Crystal & Symmetry & Theory & Result \\
\hline
KCu(HSeO$_{3}$)$_{2}$Br & P2/c & r²SCAN+U & Se 4p electron count per atom (filled states) 2.1; Se 4p-band center vs. VBM (occupied states) -5.25 eV; Br 4p electron count per atom (filled states) 5.7; Br 4p-band center vs. VBM (occupied states) -0.67 eV; O 2p electron count per atom (filled states) 4.8; O 2p-band center vs. VBM (occupied states) -3.46 eV \\
CrAu$_{6}$Zn & P4/mmm & DFT (r2SCAN) & Cr 3d electron count per atom (filled states) 5.0; occupied Cr 3d band center relative to the Fermi level -1.44 eV; Au 5d electron count per atom (filled states) 9.7; occupied Au 5d band center relative to the Fermi level -4.70 eV; Zn 3d electron count per atom (filled states) 10; occupied Zn 3d band center relative to the Fermi level -7.82 eV \\
La$_{3}$Pd$_{4}$Si$_{4}$ & Immm & DFT (r2SCAN) & La 5d electron count per atom (filled states) 2.1; occupied La 5d band center relative to the Fermi level -2.43 eV; La 4f electron count per atom (filled states) 0.2; occupied La 4f band center relative to the Fermi level -1.88 eV; Pd 4d electron count per atom (filled states) 9.2; occupied Pd 4d band center relative to the Fermi level -3.67 eV \\
Y2TaPt3Si4 & P-4m2 & DFT (r2SCAN) & Si 3p electron count per atom (filled states) 2.9; occupied Si 3p band center relative to the Fermi level -4.14 eV \\
AgSe$_{5}$ & Cc & r²SCAN+rVV10 & Ag 4d electron count per atom (filled states) 9.7; occupied Ag 4d band center relative to the Fermi level -4.13 eV; Se 4p electron count per atom (filled states) 4.2; occupied Se 4p band center relative to the Fermi level -3.21 eV \\
K3PbIn3I8 & R-3m & r²SCAN+rVV10 & K 3p electron count per atom (filled states) 6.0; K 3p-band center vs. VBM (occupied states) -13.40 eV; Pb 6s electron count per atom (filled states) 2.0; Pb 6s-band center vs. VBM (occupied states) -7.35 eV; Pb 6p electron count per atom (filled states) 1.6; In 5s electron count per atom (filled states) 2.0 \\
LaPdCu$_{2}$Ga$_{2}$ & Cmmm & DFT (r2SCAN) & Cu 3d electron count per atom (filled states) 9.7; occupied Cu 3d band center relative to the Fermi level -3.32 eV; Ga 4s electron count per atom (filled states) 1.2; occupied Ga 4s band center relative to the Fermi level -6.94 eV; Ga 4p electron count per atom (filled states) 2.3; occupied Ga 4p band center relative to the Fermi level -3.21 eV \\
C14H26N4O10 & P-1 & r²SCAN+rVV10 & N 2p electron count per atom (filled states) 4.0; N 2p-band center vs. VBM (occupied states) -7.09 eV \\
Ni$_{9}$CuSb$_{2}$ & P4/mmm & DFT (r2SCAN) & Sb 5p electron count per atom (filled states) 3.5; occupied Sb 5p band center relative to the Fermi level -5.37 eV \\
LiCa$_{2}$InGe$_{2}$ & Pnma & DFT (r2SCAN) & In 5s electron count per atom (filled states) 1.1; In 5s-band center vs. VBM (occupied states) -6.61 eV; In 5p electron count per atom (filled states) 2.3; In 5p-band center vs. VBM (occupied states) -3.87 eV; Ge 4s electron count per atom (filled states) 1.5; Ge 4s-band center vs. VBM (occupied states) -8.47 eV \\
Y$_{8}$C$_{3}$OS$_{4}$ & R$\bar{3}$m & DFT (r2SCAN) & Y 4d electron count per atom (filled states) 1.8; occupied Y 4d band center relative to the Fermi level -3.42 eV; C 2p electron count per atom (filled states) 3.4; occupied C 2p band center relative to the Fermi level -2.18 eV; O 2p electron count per atom (filled states) 5.0; occupied O 2p band center relative to the Fermi level -5.61 eV \\
Sc6P5Cl & C2/m & DFT (r2SCAN) & Sc 3d electron count per atom (filled states) 1.8; occupied Sc 3d band center relative to the Fermi level -3.19 eV; P 3p electron count per atom (filled states) 4.1; occupied P 3p band center relative to the Fermi level -3.36 eV; Cl 3p electron count per atom (filled states) 5.4; occupied Cl 3p band center relative to the Fermi level -7.18 eV \\
Sc$_{2}$ZnGa$_{2}$ & P4/mbm & DFT (r2SCAN) & Sc 3d electron count per atom (filled states) 1.9; occupied Sc 3d band center relative to the Fermi level -1.48 eV; Zn 3d electron count per atom (filled states) 9.9; occupied Zn 3d band center relative to the Fermi level -7.37 eV; Ga 4s electron count per atom (filled states) 1.2; occupied Ga 4s band center relative to the Fermi level -6.68 eV \\
Ni$_{3}$Ga$_{7}$ & Im$\bar{3}$m & DFT (r2SCAN) & Ni 3d electron count per atom (filled states) 8.9; occupied Ni 3d band center relative to the Fermi level -2.24 eV; Ga 4s electron count per atom (filled states) 1.2; occupied Ga 4s band center relative to the Fermi level -6.20 eV; Ga 4p electron count per atom (filled states) 2.0; occupied Ga 4p band center relative to the Fermi level -4.00 eV \\
Zr$_{2}$AtCl$_{5}$ & Amm2 & r²SCAN+rVV10 & Zr 4d electron count per atom (filled states) 2.5; Zr 4d-band center vs. VBM (occupied states) -4.25 eV; At 6p electron count per atom (filled states) 5.1; At 6p-band center vs. VBM (occupied states) -3.42 eV; Cl 3p electron count per atom (filled states) 5.4; Cl 3p-band center vs. VBM (occupied states) -5.49 eV \\
YCo$_{2}$RuGa$_{4}$ & R$\bar{3}$m & DFT (r2SCAN) & Y 4d electron count per atom (filled states) 2.1; occupied Y 4d band center relative to the Fermi level -2.10 eV; Co 3d electron count per atom (filled states) 7.9; occupied Co 3d band center relative to the Fermi level -1.61 eV; Ru 4d electron count per atom (filled states) 7.6; occupied Ru 4d band center relative to the Fermi level -2.46 eV \\